First-principles data

Formula; Symmetry; System; Functional; Remark; Calculated maximum gap around the Fermi energy [eV]; Calculated E_gap (HOMO-LUMO) [eV]
LiLa2FeO6; No. 148; Pb_Fe defect, 1 in 4; r2SCAN+rVV10; not the ground state; 1.198; 0.000